First-principles data

r²SCAN molecular dynamics run on Si(100)-(2×1), with one NH2 and one H on each dimer, and every NH2 on the same side of the row, recoil ejection of Si(NH2) from the surface, COM kick to Si(NH2) along the outward normal, 3 Si-Si bonds to slab, group's Si at depth 2.25 Å from topmost atom, A_cell = 1.18 nm², T = 0 K (remark: not checked against measurements) finished: estimated outward translational kinetic energy of emitted Si(NH2) far from the surface, given a recoil of 8.5 eV = 0.23 eV, estimated outward translational kinetic energy of emitted Si(NH2) far from the surface, given a recoil of 8.967 eV = 0.83 eV